amorphous Ga-Zn-O with Ga:Zn = 2:1, O atom (of a hydroxyl; neighbours Ga at 1.93 Å (which has 5 O), Zn at 2.08 Å (5 O), Zn at 2.16 Å (5 O); H at 0.973 Å; 0.97 Å from the defect) at interstitial H (charge +1; as a hydroxyl; nearest metals Zn at 2.4 Å, Ga at 2.4 Å, Ga at 2.5 Å, Zn at 2.6 Å and Ga at 2.7 Å), convolved with a 1 eV broadening function, energies calibrated on the observed peak of ZnO by LAK with a full core hole on r2SCAN geometries (remark: such values missed their lab check; a learned potential made the glass) → O K-edge XANES onset energy at σ = 0.25 Mb 534.43 eV, center of mass of the O K-edge XAS spectrum between 528 and 548 eV 539.30 eV, O K-edge XAS peak position (1st of 2 peaks) 536.4 eV, O K-edge photoabsorption peak location (no. 2 of 2) 540.3 eV
amorphous Ga-Zn-O with Ga:Zn = 1:1, O atom (neighbours Ga at 1.80 Å (which has 4 O), Ga at 1.88 Å (4 O), Zn at 1.95 Å (5 O)), quenched, defect-free, sample ID 4, 1 eV broadening applied, energy calibrant: measured ZnO peak by r2SCAN with a full core hole (remark: such values missed their lab check; a learned potential made the glass) → O K-edge XANES onset energy at σ = 0.25 Mb 532.81 eV, center of mass of the O K-edge XAS spectrum between 528 and 548 eV 538.98 eV, O K-edge XAS peak position (1st of 4 peaks) 535.0 eV, O K-edge photoabsorption peak location (no. 2 of 4) 537.2 eV, O K-edge XANES peak position (peak 3 of 4) 539.2 eV, photon energy of the 4th of 4 absorption maxima at the oxygen K edge 543.2 eV
amorphous In-Ga-O with In:Ga = 2:1, O atom (neighbours Ga at 1.85 Å (which has 4 O), In at 2.19 Å (5 O), In at 2.20 Å (6 O), In at 2.39 Å (6 O); 2.52 Å from the defect) at an O vacancy (charge +2; the missing O was bonded to 3 In; nearest metals In at 1.8 Å, In at 2.1 Å, In at 2.5 Å, In at 3.3 Å and Ga at 3.3 Å), convolved with a 1 eV broadening function, energies calibrated on the observed peak of ZnO by r2SCAN with a full core hole (remark: such values missed their lab check; a learned potential made the glass; includes a lasting rearrangement of the glass) → O K-edge XANES onset energy at σ = 0.25 Mb 532.06 eV, center of mass of the O K-edge XAS spectrum between 528 and 548 eV 538.50 eV, O K-edge XAS peak position (1st of 3 peaks) 533.4 eV, O K-edge photoabsorption peak location (no. 2 of 3) 538.7 eV, O K-edge XANES peak position (peak 3 of 3) 541.4 eV
In-Ga-Zn oxide (amorphous, 10:1:1 metal atomic ratio), O atom (of a hydroxyl; neighbours Ga at 1.86 Å (which has 5 O), In at 2.24 Å (6 O); H at 0.996 Å; 1.0 Å from the defect) at interstitial H (charge +1; as a hydroxyl; nearest metals Ga at 2.4 Å, In at 2.6 Å, In at 2.8 Å, In at 2.9 Å and Zn at 3.2 Å), convolved with a 1 eV broadening function, energies calibrated on the observed peak of ZnO by LAK with a full core hole on r2SCAN geometries (remark: such values missed their lab check; a learned potential made the glass; includes a lasting rearrangement of the glass) → O K-edge XANES onset energy at σ = 0.25 Mb 533.80 eV, center of mass of the O K-edge XAS spectrum between 528 and 548 eV 539.34 eV, O K-edge XAS peak position (1st of 3 peaks) 535.6 eV, O K-edge photoabsorption peak location (no. 2 of 3) 538.7 eV, O K-edge XANES peak position (peak 3 of 3) 546.1 eV
In-Ga-Zn oxide (amorphous, 2:3:1 metal atomic ratio), O atom (neighbours Ga at 1.85 Å (which has 4 O), Zn at 2.04 Å (5 O), In at 2.10 Å (5 O)), defect-free, quenched sample 2, rearranged to a lower-energy structure, broadened by 1 eV, energy axis aligned to the experimental ZnO peak by r2SCAN with a full core hole (remark: such values missed their lab check; a learned potential made the glass) → O K-edge XANES onset energy at σ = 0.25 Mb 531.42 eV, center of mass of the O K-edge XAS spectrum between 528 and 548 eV 538.40 eV, O K-edge XAS peak position (1st of 3 peaks) 534.1 eV, O K-edge photoabsorption peak location (no. 2 of 3) 537.4 eV, O K-edge XANES peak position (peak 3 of 3) 544.7 eV
amorphous In-Ga oxide (In:Ga = 1:2), O atom (neighbours Ga at 1.82 Å (which has 4 O), Ga at 1.96 Å (3 O), In at 2.10 Å (5 O); 2.35 Å from the defect) at an O vacancy (charge 0; the missing O was bonded to 1 In and 2 Ga; nearest metals Ga at 1.5 Å, In at 1.9 Å, Ga at 2.4 Å, In at 3.2 Å and Ga at 3.6 Å), 1 eV broadening, energy scale calibrated to ZnO's measured peak by r2SCAN with a full core hole (remark: such values missed their lab check; a learned potential made the glass) → O K-edge XANES onset energy at σ = 0.25 Mb 531.83 eV, center of mass of the O K-edge XAS spectrum between 528 and 548 eV 538.51 eV, O K-edge XAS peak position (1st of 2 peaks) 533.6 eV, O K-edge photoabsorption peak location (no. 2 of 2) 537.5 eV
amorphous In-Zn-O with In:Zn = 1:5, O atom (neighbours Zn at 1.89 Å (which has 3 O), Zn at 1.94 Å (3 O), Zn at 1.99 Å (4 O), In at 2.23 Å (6 O); 3.45 Å from the defect) at an O vacancy (charge +2; the missing O was bonded to 4 Zn; nearest metals Zn at 2.1 Å, Zn at 2.5 Å, Zn at 2.6 Å, Zn at 2.7 Å and Zn at 3.7 Å), convolved with a 1 eV broadening function, energies calibrated on the observed peak of ZnO by r2SCAN with a full core hole (remark: such values missed their lab check; a learned potential made the glass; includes a lasting rearrangement of the glass) → O K-edge XANES onset energy at σ = 0.25 Mb 532.01 eV, center of mass of the O K-edge XAS spectrum between 528 and 548 eV 538.70 eV, O K-edge XAS peak position (1st of 3 peaks) 534.7 eV, O K-edge photoabsorption peak location (no. 2 of 3) 537.0 eV, O K-edge XANES peak position (peak 3 of 3) 540.4 eV
amorphous In-Ga-O with In:Ga = 3:1, O atom (neighbours Ga at 1.84 Å (which has 4 O), In at 2.16 Å (6 O), In at 2.18 Å (6 O), In at 2.52 Å (6 O)), quenched, defect-free, sample ID 5, 1 eV broadening applied, energy calibrant: measured ZnO peak by r2SCAN with a full core hole (remark: such values missed their lab check; a learned potential made the glass) → O K-edge XANES onset energy at σ = 0.25 Mb 532.21 eV, center of mass of the O K-edge XAS spectrum between 528 and 548 eV 538.27 eV, O K-edge XAS peak position (1st of 3 peaks) 534.0 eV, O K-edge photoabsorption peak location (no. 2 of 3) 538.2 eV, O K-edge XANES peak position (peak 3 of 3) 541.8 eV
amorphous InGaZnO<sub>4</sub> with a low mass density of 5.53 g cm⁻³, O atom (of a hydroxyl; neighbours Zn at 1.98 Å (which has 4 O), In at 2.15 Å (5 O), In at 2.49 Å (6 O); H at 1.020 Å; 1.02 Å from the defect) at interstitial H (charge +1; as a hydroxyl; nearest metals Zn at 2.3 Å, Ga at 2.5 Å, In at 2.6 Å, Zn at 2.8 Å and In at 2.9 Å), convolved with a 1 eV broadening function, energies calibrated on the observed peak of ZnO by r2SCAN with a full core hole (remark: such values missed their lab check; a learned potential made the glass) → O K-edge XANES onset energy at σ = 0.25 Mb 533.24 eV, center of mass of the O K-edge XAS spectrum between 528 and 548 eV 539.52 eV, O K-edge XAS peak position (1st of 3 peaks) 534.6 eV, O K-edge photoabsorption peak location (no. 2 of 3) 536.8 eV, O K-edge XANES peak position (peak 3 of 3) 540.0 eV
In-Ga-Zn oxide (amorphous, 1:4:1 metal atomic ratio), O atom (neighbours Ga at 1.90 Å (which has 4 O), Ga at 1.91 Å (5 O), In at 2.18 Å (5 O)), quenched, defect-free, sample ID 5, 1 eV broadening applied, energy calibrant: measured ZnO peak by r2SCAN with a full core hole (remark: such values missed their lab check; a learned potential made the glass) → O K-edge XANES onset energy at σ = 0.25 Mb 532.25 eV, center of mass of the O K-edge XAS spectrum between 528 and 548 eV 538.56 eV, O K-edge XAS peak position (1st of 3 peaks) 534.4 eV, O K-edge photoabsorption peak location (no. 2 of 3) 536.8 eV, O K-edge XANES peak position (peak 3 of 3) 540.7 eV
In-Ga-Zn oxide (amorphous, 2:1:3 metal atomic ratio), O atom (neighbours Ga at 1.87 Å (which has 5 O), Zn at 1.97 Å (4 O), In at 2.18 Å (6 O), In at 2.49 Å (6 O)), quenched, defect-free, sample ID 6, 1 eV broadening applied, energy calibrant: measured ZnO peak by r2SCAN with a full core hole (remark: such values missed their lab check; a learned potential made the glass) → O K-edge XANES onset energy at σ = 0.25 Mb 531.65 eV, center of mass of the O K-edge XAS spectrum between 528 and 548 eV 539.11 eV, O K-edge XAS peak position (1st of 5 peaks) 534.7 eV, O K-edge photoabsorption peak location (no. 2 of 5) 537.3 eV, O K-edge XANES peak position (peak 3 of 5) 540.5 eV, photon energy of the 4th of 5 absorption maxima at the oxygen K edge 543.8 eV
In-Ga-Zn oxide (amorphous, 5:1:6 metal atomic ratio), mean spectrum of 8 random O atoms, quenched, defect-free, sample ID 6, 1 eV broadening applied, energy calibrant: measured ZnO peak by r2SCAN with half a core hole (remark: such values missed their lab check; a learned potential made the glass) → O K-edge XANES onset energy at σ = 0.25 Mb 531.61 eV, center of mass of the O K-edge XAS spectrum between 528 and 548 eV 538.60 eV, O K-edge XAS peak position (1st of 2 peaks) 534.3 eV, O K-edge photoabsorption peak location (no. 2 of 2) 537.2 eV
In-Ga-Zn oxide (amorphous, 1:3:2 metal atomic ratio), O atom (neighbours Ga at 1.83 Å (which has 4 O), Zn at 2.03 Å (5 O), In at 2.14 Å (5 O)), quenched, defect-free, sample ID 6, 1 eV broadening applied, energy calibrant: measured ZnO peak by r2SCAN with half a core hole (remark: such values missed their lab check; a learned potential made the glass) → O K-edge XANES onset energy at σ = 0.25 Mb 531.46 eV, center of mass of the O K-edge XAS spectrum between 528 and 548 eV 538.59 eV, O K-edge XAS peak position (1st of 4 peaks) 533.6 eV, O K-edge photoabsorption peak location (no. 2 of 4) 535.1 eV, O K-edge XANES peak position (peak 3 of 4) 536.8 eV, photon energy of the 4th of 4 absorption maxima at the oxygen K edge 541.1 eV
In-Ga-Zn oxide (amorphous, 2:2:1 metal atomic ratio), hydroxyl's O at interstitial H (charge +1) by r2SCAN with a full core hole (remark: such values missed their lab check; a learned potential made the glass; some sites include a lasting rearrangement of the glass) → mean O K-edge absorption onset over 33 sites (cross-section threshold 0.25 Mb, 1 eV broadening, calibrated to the measured ZnO peak) 533.54 eV, minimum O K-edge absorption onset over 33 sites (cross-section threshold 0.25 Mb, 1 eV broadening, calibrated to the measured ZnO peak) 532.53 eV, O K-edge onset (σ = 0.25 Mb, 1 eV broadening, calibrated to expt. ZnO peak, max. of 33 sites) 534.47 eV, 1σ spread in the O K-edge onset energy across 33 sites 0.47 eV, 3-site average of the K-shell photoabsorption threshold E<sub>th</sub> of O in 2-fold Ga coordination (0.25 Mb crossing, 1 eV smearing, calibrated to the experimental ZnO peak position) 534.09 eV
amorphous In-Ga-O with In:Ga = 1:5, O atom (of a hydroxyl; neighbours Ga at 1.84 Å (which has 4 O), In at 2.15 Å (6 O); H at 0.987 Å; 0.99 Å from the defect) at interstitial H (charge +1; as a hydroxyl; nearest metals Ga at 2.2 Å, Ga at 2.5 Å, In at 2.6 Å, Ga at 2.8 Å and Ga at 3.0 Å), convolved with a 1 eV broadening function, energies calibrated on the observed peak of ZnO by r2SCAN with a full core hole (remark: such values missed their lab check; a learned potential made the glass) → O K-edge XANES onset energy at σ = 0.25 Mb 534.02 eV, center of mass of the O K-edge XAS spectrum between 528 and 548 eV 539.68 eV, O K-edge XAS peak position (1st of 3 peaks) 536.0 eV, O K-edge photoabsorption peak location (no. 2 of 3) 537.9 eV, O K-edge XANES peak position (peak 3 of 3) 547.1 eV
In-Ga-Zn oxide (amorphous, 1:1:2 metal atomic ratio), random O atom, defect-free by r2SCAN with half a core hole (remark: such values missed their lab check; a learned potential made the glass) → mean O K-edge absorption threshold energy over the 3 sites coordinated to 1 In and 2 Zn (defined at 0.25 Mb, 1 eV broadening, energy axis calibrated on the measured ZnO peak) 531.34 eV, mean O K-edge absorption threshold energy over the 9 sites coordinated to 1 In and 3 Zn (defined at 0.25 Mb, 1 eV broadening, energy axis calibrated on the measured ZnO peak) 531.93 eV, 3-site average of the K-shell photoabsorption threshold E<sub>th</sub> of O in 4-fold Zn coordination (0.25 Mb crossing, 1 eV smearing, calibrated to the experimental ZnO peak position) 532.10 eV, center of gravity of the O K-edge absorption from 528 to 548 eV (mean of 64 sites, 1 eV broadening, energy scale calibrated to the measured ZnO peak) 538.84 eV, lowest of 64 site-resolved oxygen K-edge absorption centroids (taken from 528 to 548 eV, spectra broadened by 1 eV and calibrated to the experimental ZnO peak) 538.19 eV, highest O K-edge XAS centroid among 64 sites (528–548 eV window, 1 eV broadening, aligned to the experimental peak of ZnO) 539.61 eV